DFT results

HSEsol predicts that Cs16Ag7In8BrCl48 in I4/mmm has a volume of 28.7 Å³ per atom.